DFT results

r2SCAN predicts that solute Pt atoms in TaSi<sub>2</sub> (P6<sub>2</sub>22, No. 180) (chemical potentials bounded by the elemental phases or spontaneous vacancy formation, competing compounds not considered) (remark: this method missed its lab check) has an equilibrium activation energy of diffusion by Si vacancies, from its most stable site (Ta-rich) of 2.11 eV and an equilibrium activation energy of diffusion by Si vacancies, from its most stable site (Si-rich) of 2.80 eV.
RPBE on r2SCAN geometries predicts that dissolved Pd in TiSi2 (Fddd) (rich limits set by the pure elements or spontaneous vacancies, ignoring other compounds) (remark: the same calculation in r2SCAN missed its lab check; this route is in doubt) has an equilibrium activation energy of diffusion by Si vacancies, from its most stable site (Ti-rich) of 1.93 eV and an equilibrium activation energy of diffusion by Si vacancies, from its most stable site (Si-rich) of 3.79 eV.